At the r²SCAN+rVV10 level, Pt in Fm-3m shows a density of states within about 0.2 eV of the Fermi level of 1.701 states/eV per atom and a mean Fermi velocity of 4.408 10⁵ m/s.
According to GGA-PBEsol, the tetragonal BaPtSi$_3$ (100) surface in I4mm (d$_{slab}$ = 6.6 Å) (remark: doubtful) has a density of states within about 0.2 eV of the Fermi level of 0.525 states/eV per atom.